{"compound": "AgRhTeO6", "space_group": "P-31c, No. 163", "method": "r²SCAN", "mean Bader effective charge QB of Ag [e]": 1.06, "mean Bader effective charge QB of Rh [e]": 1.70, "mean Bader effective charge QB of Te [e]": 3.30, "mean Bader effective charge QB of O [e]": -1.01}
{"compound": "RhPt12Zn3", "space_group": "P4/mmm, No. 123", "method": "r²SCAN", "mean Bader effective charge QB of Rh [e]": 0.33, "mean Bader effective charge QB of Pt [e]": -0.23, "mean Bader effective charge QB of Zn [e]": 0.81}
{"compound": "Tl2AgBiCl6", "space_group": "P21/c", "method": "r²SCAN+rVV10", "mean Bader effective charge QB of Tl [e]": 0.77, "mean Bader effective charge QB of Ag [e]": 0.66, "mean Bader effective charge QB of Bi [e]": 1.72, "mean Bader effective charge QB of Cl [e]": -0.65}
{"compound": "SrGe(PO4)2", "space_group": "C2/m", "method": "r²SCAN", "mean Bader effective charge QB of Sr [e]": 1.73, "mean Bader effective charge QB of Ge [e]": 2.70, "mean Bader effective charge QB of P [e]": 3.89, "mean Bader effective charge QB of O [e]": -1.53}
{"compound": "TaCrZn", "space_group": "R-3m, No. 166", "method": "r²SCAN", "mean Bader effective charge QB of Ta [e]": 0.59, "mean Bader effective charge QB of Cr [e]": -0.15, "mean Bader effective charge QB of Zn [e]": -0.45}
{"compound": "Mn4OF6", "space_group": "P42/nmc, No. 137", "method": "r²SCAN+U", "mean Bader effective charge QB of Mn [e]": 1.62, "mean Bader effective charge QB of O [e]": -1.42, "mean Bader effective charge QB of F [e]": -0.84}
{"compound": "CsCrH4", "space_group": "C2/m, No. 12", "method": "r²SCAN", "mean Bader effective charge QB of Cs [e]": 0.82, "mean Bader effective charge QB of Cr [e]": 1.21, "mean Bader effective charge QB of H [e]": -0.51}
{"compound": "Ba6Ge2Br3Cl", "space_group": "C2/m, No. 12", "method": "r²SCAN+rVV10", "mean Bader effective charge QB of Ba [e]": 1.29, "mean Bader effective charge QB of Ge [e]": -2.08, "mean Bader effective charge QB of Br [e]": -0.89, "mean Bader effective charge QB of Cl [e]": -0.90}